According to GGA-PBEsol, GaOs3Co [No. 8] has an average bond length from Os to its 12 closest atoms of 2.655 angstrom and an average bond length from Co to its 12 closest atoms of 2.653 angstrom.
At the GGA-PBEsol level, BaPb3Se3S [I4/mmm] shows a directionally averaged hole effective mass (harmonic mean) of 0.147 mₑ.
According to HSE, the NiTbSb2 (100) surface [No. 129] (8.6 Å thick) has an electron work function of 3.92 eV.
At the GGA-PBEsol level, Co on the Fe site (12-fold site) in epsilon-Al8Fe5 (site fraction 1/10) shows a ΔE_sub of -0.13 eV.